Formula & Space group & Functional & Calculated optical gap E_opt from G_0W_0 plus the Bethe-Salpeter equation [eV] & Lowest direct exciton energy (G0W0+BSE) [eV] & Calculated excitonic binding energy entering the optical bandgap [eV] & First singlet exciton binding energy using G0W0 levels [eV] \\
\hline
triclinic C16H2O6N16Se18S2 & P-1 & G0W0 with the Bethe-Salpeter equation (from r2SCAN) & 2.36 & 2.36 & 0.17 & 0.17 \\